Compound, Space group, Case, Functional, Result
FePdPt2, P4/mmm, -, rVV10, density of states within about 0.4 eV of the Fermi level 1.098 states/eV per atom; spin polarisation near the Fermi level -43.01 %; largest spin moment on one atom 3.146 μB
Sc₄FeRu₃, "Im3̄m, cubic", -, HSE, density of states within about 0.4 eV of the Fermi level 0.365 states/eV per atom; spin polarisation near the Fermi level 7.46 %; largest spin moment on one atom 3.410 μB
SrAu₂Al₃, "P6/mmm, hexagonal", -, MS-PBEl, density of states within about 0.4 eV of the Fermi level 0.350 states/eV per atom
TiMo2, Fd-3m, -, DFT-LDA, density of states within about 0.4 eV of the Fermi level 0.693 states/eV per atom
ZrTa2Rh9, P-3m1, -1% uniaxial strain along [11-20], DFT-LDA, density of states within about 0.4 eV of the Fermi level 0.709 states/eV per atom
La₃Y₃Zn₃AlSn₂, "Imm2, orthorhombic", same cell size and shape as La₃Y₃Zn₃AlGa₂, TM, density of states within about 0.4 eV of the Fermi level 0.596 states/eV per atom
PdTe₂Se₃, "Pm, monoclinic", -, v2-sregTM, density of states within about 0.4 eV of the Fermi level 0.366 states/eV per atom
TiSe, "P6₃/mmc, hexagonal", -, r²SCAN, density of states within about 0.4 eV of the Fermi level 0.670 states/eV per atom
Ta2NiAl3, P63/mmc, -, GGA-PBEsol, density of states within about 0.4 eV of the Fermi level 0.448 states/eV per atom; shear modulus (Hill average) 125.3 GPa; Young's modulus (Hill average) 305.1 GPa; elastic constant C11 340.4 GPa; elastic constant C12 81.15 GPa; elastic constant C13 104.0 GPa
InNiO₂, "C2/m, monoclinic", -, r²SCAN, density of states within about 0.4 eV of the Fermi level 0.426 states/eV per atom; spin polarisation near the Fermi level 93.59 %; highest zone-centre vibration of the computed cell 512.9 cm⁻¹
PbGe₅P₆, "Cm, monoclinic", -, rMS-RPBEl, density of states within about 0.4 eV of the Fermi level 0.078 states/eV per atom
GaSb₆P₂As₅, "R3m, rhombohedral", -, GGA-PBEsol, density of states within about 0.4 eV of the Fermi level 0.275 states/eV per atom
NbSi₂, "P2₁/m, monoclinic", -, WC, density of states within about 0.4 eV of the Fermi level 0.404 states/eV per atom
TaNbCo₆Al₄, "I4/mmm, tetragonal", "-2.25% biaxial strain parallel to (001), zero out-of-plane strain", HSEsol, "density of states within about 0.4 eV of the Fermi level 0.304 states/eV per atom; energy relative to the unstrained cell 21.30 meV/atom; mean in-plane stress, positive in tension -13.65 GPa"
Mg₅CdPt₄Au₂, "I4/mmm, tetragonal", -, r²SCAN, density of states within about 0.4 eV of the Fermi level 0.243 states/eV per atom
NbAgCo4, F-43m, -, DFT-LDA, density of states within about 0.4 eV of the Fermi level 1.457 states/eV per atom; spin polarisation near the Fermi level -22.71 %; largest spin moment on one atom 0.329 μB
YAl₃, "R3̄m, rhombohedral", -, rSCAN, density of states within about 0.4 eV of the Fermi level 0.297 states/eV per atom
YHfAg, P21/m, -, r²SCAN, density of states within about 0.4 eV of the Fermi level 0.773 states/eV per atom; highest zone-centre vibration of the computed cell 179.3 cm⁻¹
A15 Mo₃Ge, "Pm3̄n, cubic", -, r²SCAN, density of states within about 0.4 eV of the Fermi level 0.473 states/eV per atom
Pb₇Ge₉, "P3m1, trigonal", same cell size and shape as Sn₇Ge₉, HISS+SOC, density of states within about 0.4 eV of the Fermi level 0.143 states/eV per atom
Sc₂PdAg, "Immm, orthorhombic", -, HSE, density of states within about 0.4 eV of the Fermi level 0.577 states/eV per atom
TiMo3, Immm, -, HSE12s, density of states within about 0.4 eV of the Fermi level 0.688 states/eV per atom
Ta3Sn2PbSe6, P-62m, -, HSE, density of states within about 0.4 eV of the Fermi level 0.356 states/eV per atom; highest zone-centre vibration of the computed cell 286.2 cm⁻¹; energy of mixing from TaSnSe2 and TaPbSe2 in the P-6m2 structure 2.488 meV/atom
Ta3Nb3Cd3Ag, Amm2, -, optPBE-vdW, density of states within about 0.4 eV of the Fermi level 0.667 states/eV per atom
Ca2PtAuP2, Amm2, -, GGA-PBEsol, density of states within about 0.4 eV of the Fermi level 0.297 states/eV per atom; highest zone-centre vibration of the computed cell 370.6 cm⁻¹
Zr₃Ru₆Sn₂Ge, "Immm, orthorhombic", -, r2SCAN-L, density of states within about 0.4 eV of the Fermi level 0.246 states/eV per atom
rocksalt HgO, "Fm3̄m, cubic", -, r²SCAN, density of states within about 0.4 eV of the Fermi level 0.358 states/eV per atom; highest zone-centre vibration of the computed cell 318.7 cm⁻¹
Mg₃ZnGe₈, "R3̄m, rhombohedral", -, HSE, density of states within about 0.4 eV of the Fermi level 0.194 states/eV per atom
K₂SrLa₃Ca₆, "I4mm, tetragonal", -, SOGGA, density of states within about 0.4 eV of the Fermi level 1.345 states/eV per atom
Pd₉AlSn₂, "P3̄m1, trigonal", -, WC, density of states within about 0.4 eV of the Fermi level 0.625 states/eV per atom
Sr₂IrCd, "Cm, monoclinic", -, DFT-LDA, density of states within about 0.4 eV of the Fermi level 0.567 states/eV per atom
IrRhPt10, C2/m, -, optB86b-vdW, density of states within about 0.4 eV of the Fermi level 1.522 states/eV per atom